Computed values

Compound & Space group & Case & Theory & Result \\
\hline
InTe & - & sheet, two layers, parallel, Te over Te & optB86b-vdW & electron affinity χ 4.15 eV \\
Li2VSe2 & Fmm2 & - & DFT (PBEsol) & cell length a 8.124 angstrom; b 8.386 angstrom; c 11.74 angstrom; density 3.700 g/cm^3; mean distance to the closest neighbouring atom 2.503 angstrom; mean interatomic distance between selenium and its 6 nearest neighbouring atoms 2.530 angstrom \\